Simulation summary

Crystal; Symmetry; System; Theory; Result
Si2C; Cm; B substituting for C (site 1 of 4), 1 in 12; r2SCAN meta-GGA; DOS within ~0.4 eV of EF 0.086 states/eV per atom
BaTa2O6; P-31m; (11-20) surface, 8.0 Å film; r2SCAN meta-GGA; "mean nearest-neighbour distance 2.004 angstrom; slab thickness between the outermost nuclei 7.439 angstrom; smallest interatomic separation 1.786 angstrom"